Calculated properties

1. gaseous LaEt2(OH), name: diethyl(hydroxo)lanthanum: G0W0@ωB97X-D3(BJ)//ωB97X-D3(BJ) (remark: not checked against measurements) ionization energy of occupied level 1, counted from the highest, degenerate levels grouped 7.7 eV, ionization energy of occupied level 2, counted from the highest, degenerate levels grouped 10.5 eV, ionization energy of occupied level 3, counted from the highest, degenerate levels grouped 12.1 eV, ionization energy of occupied level 4, counted from the highest, degenerate levels grouped 12.7 eV, ionization energy of occupied level 5, counted from the highest, degenerate levels grouped 14.1 eV, ionization energy of occupied level 6, counted from the highest, degenerate levels grouped 14.3 eV
2. gaseous AsMe2(SiMe3), name: dimethyl(trimethylsilyl)arsine: G0W0@ωB97X-D3(BJ)//ωB97X-D3(BJ) ionization energy of occupied level 1, counted from the highest, degenerate levels grouped 8.2 eV, ionization energy of occupied level 2, counted from the highest, degenerate levels grouped 9.8 eV, ionization energy of occupied level 3, counted from the highest, degenerate levels grouped 10.8 eV, ionization energy of occupied level 4, counted from the highest, degenerate levels grouped 11.1 eV, ionization energy of occupied level 5, counted from the highest, degenerate levels grouped 11.3 eV, ionization energy of occupied level 6, counted from the highest, degenerate levels grouped 13.6 eV
3. gaseous Mo(CO)5(PMe3), name: pentacarbonyl(trimethylphosphine)molybdenum: G0W0@ωB97X-D3(BJ)//ωB97X-D3(BJ) (remark: not checked against measurements) ionization energy of occupied level 1, counted from the highest, degenerate levels grouped 7.5 eV, ionization energy of occupied level 2, counted from the highest, degenerate levels grouped 7.8 eV, ionization energy of occupied level 3, counted from the highest, degenerate levels grouped 10.1 eV, ionization energy of occupied level 4, counted from the highest, degenerate levels grouped 12.5 eV, ionization energy of occupied level 5, counted from the highest, degenerate levels grouped 13.3 eV, ionization energy of occupied level 6, counted from the highest, degenerate levels grouped 14.1 eV
4. gaseous OEt, name: ethoxyl radical: G0W0@ωB97X-D3(BJ)//ωB97X-D3(BJ) (remark: not checked against measurements; a structure keeps a stray imaginary mode) ionization energy of occupied level 1, counted from the highest, degenerate levels grouped 10.6 eV, ionization energy of occupied level 2, counted from the highest, degenerate levels grouped 11.3 eV, ionization energy of occupied level 3, counted from the highest, degenerate levels grouped 12.2 eV, ionization energy of occupied level 4, counted from the highest, degenerate levels grouped 13.5 eV, ionization energy of occupied level 5, counted from the highest, degenerate levels grouped 13.9 eV, ionization energy of occupied level 6, counted from the highest, degenerate levels grouped 14.3 eV
5. gaseous Li(O2CH), name: (formato)lithium: G0W0@ωB97X-D3(BJ)//ωB97X-D3(BJ) ionization energy of occupied level 1, counted from the highest, degenerate levels grouped 10.6 eV
6. gaseous Hf(MeCp)Me(OMe), name: methoxo(methyl)(methylcyclopentadienyl)hafnium: G0W0@ωB97X-D3(BJ)//ωB97X-D3(BJ) (remark: not checked against measurements) ionization energy of occupied level 1, counted from the highest, degenerate levels grouped 5.8 eV, ionization energy of occupied level 2, counted from the highest, degenerate levels grouped 8.7 eV, ionization energy of occupied level 3, counted from the highest, degenerate levels grouped 9.0 eV, ionization energy of occupied level 4, counted from the highest, degenerate levels grouped 9.2 eV, ionization energy of occupied level 5, counted from the highest, degenerate levels grouped 10.7 eV, ionization energy of occupied level 6, counted from the highest, degenerate levels grouped 12.6 eV
7. gaseous Sn(OH)(dmap), name: (1-dimethylamino-2-propoxo)(hydroxo)tin: G0W0@ωB97X-D3(BJ)//ωB97X-D3(BJ) ionization energy of occupied level 1, counted from the highest, degenerate levels grouped 8.4 eV
8. gaseous B(SH)2, name: bis(sulfanyl)boron: G0W0@ωB97X-D3(BJ)//ωB97X-D3(BJ) (remark: not checked against measurements) ionization energy of occupied level 1, counted from the highest, degenerate levels grouped 8.3 eV, ionization energy of occupied level 2, counted from the highest, degenerate levels grouped 10.1 eV, ionization energy of occupied level 3, counted from the highest, degenerate levels grouped 11.6 eV, ionization energy of occupied level 4, counted from the highest, degenerate levels grouped 12.5 eV, ionization energy of occupied level 5, counted from the highest, degenerate levels grouped 12.8 eV, ionization energy of occupied level 6, counted from the highest, degenerate levels grouped 13.3 eV
9. gaseous PtBr2(CO), name: dibromo(carbonyl)platinum: G0W0@ωB97X-D3(BJ)//ωB97X-D3(BJ) (remark: not checked against measurements) ionization energy of occupied level 1, counted from the highest, degenerate levels grouped 9.5 eV, ionization energy of occupied level 2, counted from the highest, degenerate levels grouped 9.9 eV, ionization energy of occupied level 3, counted from the highest, degenerate levels grouped 10.9 eV, ionization energy of occupied level 4, counted from the highest, degenerate levels grouped 11.0 eV, ionization energy of occupied level 5, counted from the highest, degenerate levels grouped 11.2 eV, ionization energy of occupied level 6, counted from the highest, degenerate levels grouped 11.3 eV
10. gaseous PO2I, name: iododioxophosphorus: G0W0@ωB97X-D3(BJ)//ωB97X-D3(BJ) ionization energy of occupied level 1, counted from the highest, degenerate levels grouped 11.1 eV, ionization energy of occupied level 2, counted from the highest, degenerate levels grouped 11.5 eV, ionization energy of occupied level 3, counted from the highest, degenerate levels grouped 12.5 eV, ionization energy of occupied level 4, counted from the highest, degenerate levels grouped 12.9 eV, ionization energy of occupied level 5, counted from the highest, degenerate levels grouped 13.0 eV, ionization energy of occupied level 6, counted from the highest, degenerate levels grouped 15.2 eV
11. gaseous SiCl2(C2H4), name: dichloro(ethylene)silicon: G0W0@ωB97X-D3(BJ)//ωB97X-D3(BJ) ionization energy of occupied level 1, counted from the highest, degenerate levels grouped 9.7 eV, ionization energy of occupied level 2, counted from the highest, degenerate levels grouped 11.1 eV, ionization energy of occupied level 3, counted from the highest, degenerate levels grouped 12.1 eV, ionization energy of occupied level 4, counted from the highest, degenerate levels grouped 12.4 eV, ionization energy of occupied level 5, counted from the highest, degenerate levels grouped 13.1 eV, ionization energy of occupied level 6, counted from the highest, degenerate levels grouped 13.3 eV
12. gaseous Ir(Me-amd), name: (N,N'-dimethylacetamidinato)iridium: G0W0@ωB97X-D3(BJ)//ωB97X-D3(BJ) (remark: not checked against measurements) ionization energy of occupied level 1, counted from the highest, degenerate levels grouped 6.1 eV, ionization energy of occupied level 2, counted from the highest, degenerate levels grouped 6.1 eV, ionization energy of occupied level 3, counted from the highest, degenerate levels grouped 6.6 eV, ionization energy of occupied level 4, counted from the highest, degenerate levels grouped 7.6 eV, ionization energy of occupied level 5, counted from the highest, degenerate levels grouped 8.7 eV, ionization energy of occupied level 6, counted from the highest, degenerate levels grouped 11.2 eV
13. gaseous cod, name: 1,5-cyclooctadiene: G0W0@ωB97X-D3(BJ)//ωB97X-D3(BJ) ionization energy of occupied level 1, counted from the highest, degenerate levels grouped 9.2 eV, ionization energy of occupied level 2, counted from the highest, degenerate levels grouped 11.3 eV, ionization energy of occupied level 3, counted from the highest, degenerate levels grouped 11.5 eV, ionization energy of occupied level 4, counted from the highest, degenerate levels grouped 11.9 eV, ionization energy of occupied level 5, counted from the highest, degenerate levels grouped 12.7 eV, ionization energy of occupied level 6, counted from the highest, degenerate levels grouped 13.1 eV
14. gaseous IrI(CO), name: carbonyliodoiridium: G0W0@ωB97X-D3(BJ)//ωB97X-D3(BJ) (remark: not checked against measurements; a ground state's spin is unsure) ionization energy of occupied level 1, counted from the highest, degenerate levels grouped 8.9 eV, ionization energy of occupied level 2, counted from the highest, degenerate levels grouped 9.1 eV, ionization energy of occupied level 3, counted from the highest, degenerate levels grouped 9.9 eV, ionization energy of occupied level 4, counted from the highest, degenerate levels grouped 10.5 eV, ionization energy of occupied level 5, counted from the highest, degenerate levels grouped 11.0 eV, ionization energy of occupied level 6, counted from the highest, degenerate levels grouped 11.0 eV
15. gaseous MoCpBr, name: bromo(cyclopentadienyl)molybdenum: G0W0@ωB97X-D3(BJ)//ωB97X-D3(BJ) (remark: not checked against measurements) ionization energy of occupied level 1, counted from the highest, degenerate levels grouped 6.6 eV, ionization energy of occupied level 2, counted from the highest, degenerate levels grouped 7.4 eV, ionization energy of occupied level 3, counted from the highest, degenerate levels grouped 7.5 eV, ionization energy of occupied level 4, counted from the highest, degenerate levels grouped 7.7 eV, ionization energy of occupied level 5, counted from the highest, degenerate levels grouped 9.9 eV, ionization energy of occupied level 6, counted from the highest, degenerate levels grouped 10.5 eV
16. gaseous C2F5Br, name: bromopentafluoroethane: G0W0@ωB97X-D3(BJ)//ωB97X-D3(BJ) ionization energy of occupied level 1, counted from the highest, degenerate levels grouped 11.9 eV, ionization energy of occupied level 2, counted from the highest, degenerate levels grouped 13.6 eV, ionization energy of occupied level 3, counted from the highest, degenerate levels grouped 15.6 eV, ionization energy of occupied level 4, counted from the highest, degenerate levels grouped 16.1 eV, ionization energy of occupied level 5, counted from the highest, degenerate levels grouped 16.6 eV, ionization energy of occupied level 6, counted from the highest, degenerate levels grouped 17.1 eV
17. gaseous SiClBrI, name: bromochloroiodosilyl radical: G0W0@ωB97X-D3(BJ)//ωB97X-D3(BJ) (remark: not checked against measurements) ionization energy of occupied level 1, counted from the highest, degenerate levels grouped 8.8 eV, ionization energy of occupied level 2, counted from the highest, degenerate levels grouped 10.3 eV, ionization energy of occupied level 3, counted from the highest, degenerate levels grouped 10.6 eV, ionization energy of occupied level 4, counted from the highest, degenerate levels grouped 11.4 eV, ionization energy of occupied level 5, counted from the highest, degenerate levels grouped 11.8 eV, ionization energy of occupied level 6, counted from the highest, degenerate levels grouped 11.9 eV
18. gaseous SnH2Et2, name: diethyldihydridotin: G0W0@ωB97X-D3(BJ)//ωB97X-D3(BJ) ionization energy of occupied level 1, counted from the highest, degenerate levels grouped 9.7 eV
19. gaseous InH2Et, name: ethyldihydridoindium: G0W0@ωB97X-D3(BJ)//ωB97X-D3(BJ) ionization energy of occupied level 1, counted from the highest, degenerate levels grouped 9.4 eV
20. gaseous WCp2H2, name: bis(cyclopentadienyl)dihydridotungsten: G0W0@ωB97X-D3(BJ)//ωB97X-D3(BJ) (remark: not checked against measurements) ionization energy of occupied level 1, counted from the highest, degenerate levels grouped 6.0 eV, ionization energy of occupied level 2, counted from the highest, degenerate levels grouped 8.9 eV, ionization energy of occupied level 3, counted from the highest, degenerate levels grouped 9.5 eV, ionization energy of occupied level 4, counted from the highest, degenerate levels grouped 9.6 eV, ionization energy of occupied level 5, counted from the highest, degenerate levels grouped 9.8 eV, ionization energy of occupied level 6, counted from the highest, degenerate levels grouped 9.8 eV
21. gaseous VOBr, name: bromooxovanadium: G0W0@ωB97X-D3(BJ)//ωB97X-D3(BJ) (remark: not checked against measurements) ionization energy of occupied level 1, counted from the highest, degenerate levels grouped 9.4 eV, ionization energy of occupied level 2, counted from the highest, degenerate levels grouped 10.6 eV, ionization energy of occupied level 3, counted from the highest, degenerate levels grouped 10.6 eV, ionization energy of occupied level 4, counted from the highest, degenerate levels grouped 10.7 eV, ionization energy of occupied level 5, counted from the highest, degenerate levels grouped 11.3 eV, ionization energy of occupied level 6, counted from the highest, degenerate levels grouped 11.3 eV
22. gaseous CoOI, name: iodooxocobalt: G0W0@ωB97X-D3(BJ)//ωB97X-D3(BJ) (remark: not checked against measurements) ionization energy of occupied level 1, counted from the highest, degenerate levels grouped 10.0 eV, ionization energy of occupied level 2, counted from the highest, degenerate levels grouped 10.0 eV, ionization energy of occupied level 3, counted from the highest, degenerate levels grouped 11.1 eV, ionization energy of occupied level 4, counted from the highest, degenerate levels grouped 11.4 eV, ionization energy of occupied level 5, counted from the highest, degenerate levels grouped 12.0 eV, ionization energy of occupied level 6, counted from the highest, degenerate levels grouped 12.2 eV
23. gaseous CaCl2, name: calcium dichloride: G0W0@ωB97X-D3(BJ)//ωB97X-D3(BJ) ionization energy of occupied level 1, counted from the highest, degenerate levels grouped 11.2 eV
24. gaseous TiF4(OH2), name: aquatetrafluorotitanium: G0W0@ωB97X-D3(BJ)//ωB97X-D3(BJ) (remark: not checked against measurements) ionization energy of occupied level 1, counted from the highest, degenerate levels grouped 14.1 eV, ionization energy of occupied level 2, counted from the highest, degenerate levels grouped 14.6 eV, ionization energy of occupied level 3, counted from the highest, degenerate levels grouped 15.0 eV, ionization energy of occupied level 4, counted from the highest, degenerate levels grouped 15.3 eV, ionization energy of occupied level 5, counted from the highest, degenerate levels grouped 15.7 eV, ionization energy of occupied level 6, counted from the highest, degenerate levels grouped 16.2 eV
25. gaseous C3F3, name: trifluoropropargyl radical: G0W0@ωB97X-D3(BJ)//ωB97X-D3(BJ) (remark: not checked against measurements) ionization energy of occupied level 1, counted from the highest, degenerate levels grouped 9.4 eV, ionization energy of occupied level 2, counted from the highest, degenerate levels grouped 11.5 eV, ionization energy of occupied level 3, counted from the highest, degenerate levels grouped 12.5 eV, ionization energy of occupied level 4, counted from the highest, degenerate levels grouped 16.3 eV, ionization energy of occupied level 5, counted from the highest, degenerate levels grouped 16.8 eV, ionization energy of occupied level 6, counted from the highest, degenerate levels grouped 17.6 eV
26. gaseous LaCl2(NEt2), name: dichloro(diethylamido)lanthanum: G0W0@ωB97X-D3(BJ)//ωB97X-D3(BJ) (remark: not checked against measurements) ionization energy of occupied level 1, counted from the highest, degenerate levels grouped 8.5 eV, ionization energy of occupied level 2, counted from the highest, degenerate levels grouped 10.2 eV, ionization energy of occupied level 3, counted from the highest, degenerate levels grouped 10.8 eV, ionization energy of occupied level 4, counted from the highest, degenerate levels grouped 11.1 eV, ionization energy of occupied level 5, counted from the highest, degenerate levels grouped 11.2 eV, ionization energy of occupied level 6, counted from the highest, degenerate levels grouped 11.2 eV
27. gaseous AlS, name: aluminium monosulfide: G0W0@ωB97X-D3(BJ)//ωB97X-D3(BJ) (remark: not checked against measurements) ionization energy of occupied level 1, counted from the highest, degenerate levels grouped 9.4 eV, ionization energy of occupied level 2, counted from the highest, degenerate levels grouped 9.7 eV, ionization energy of occupied level 3, counted from the highest, degenerate levels grouped 11.5 eV, ionization energy of occupied level 4, counted from the highest, degenerate levels grouped 12.7 eV, ionization energy of occupied level 5, counted from the highest, degenerate levels grouped 19.9 eV, ionization energy of occupied level 6, counted from the highest, degenerate levels grouped 20.5 eV
28. gaseous Te(tBu)2, name: bis(tert-butyl)tellurium: G0W0@ωB97X-D3(BJ)//ωB97X-D3(BJ) ionization energy of occupied level 1, counted from the highest, degenerate levels grouped 7.4 eV
29. gaseous InMe2(NSi2H6), name: (disilylamido)dimethylindium: G0W0@ωB97X-D3(BJ)//ωB97X-D3(BJ) ionization energy of occupied level 1, counted from the highest, degenerate levels grouped 9.4 eV
30. gaseous SnMe(OH)2, name: dihydroxo(methyl)tin: G0W0@ωB97X-D3(BJ)//ωB97X-D3(BJ) (remark: not checked against measurements) ionization energy of occupied level 1, counted from the highest, degenerate levels grouped 8.4 eV, ionization energy of occupied level 2, counted from the highest, degenerate levels grouped 10.8 eV, ionization energy of occupied level 3, counted from the highest, degenerate levels grouped 11.1 eV, ionization energy of occupied level 4, counted from the highest, degenerate levels grouped 11.4 eV, ionization energy of occupied level 5, counted from the highest, degenerate levels grouped 11.7 eV, ionization energy of occupied level 6, counted from the highest, degenerate levels grouped 11.9 eV
31. gaseous TiCl3(NC4H8), name: trichloro(pyrrolidino)titanium: G0W0@ωB97X-D3(BJ)//ωB97X-D3(BJ) (remark: not checked against measurements) ionization energy of occupied level 1, counted from the highest, degenerate levels grouped 9.5 eV, ionization energy of occupied level 2, counted from the highest, degenerate levels grouped 11.2 eV, ionization energy of occupied level 3, counted from the highest, degenerate levels grouped 11.6 eV, ionization energy of occupied level 4, counted from the highest, degenerate levels grouped 11.9 eV, ionization energy of occupied level 5, counted from the highest, degenerate levels grouped 12.3 eV, ionization energy of occupied level 6, counted from the highest, degenerate levels grouped 12.5 eV
32. gaseous Ru(dmbd)(CO)3, name: tricarbonyl(2,3-dimethylbutadiene)ruthenium: G0W0@ωB97X-D3(BJ)//ωB97X-D3(BJ) (remark: not checked against measurements) ionization energy of occupied level 1, counted from the highest, degenerate levels grouped 8.1 eV, ionization energy of occupied level 2, counted from the highest, degenerate levels grouped 9.0 eV, ionization energy of occupied level 3, counted from the highest, degenerate levels grouped 9.1 eV, ionization energy of occupied level 4, counted from the highest, degenerate levels grouped 9.2 eV, ionization energy of occupied level 5, counted from the highest, degenerate levels grouped 9.6 eV, ionization energy of occupied level 6, counted from the highest, degenerate levels grouped 11.0 eV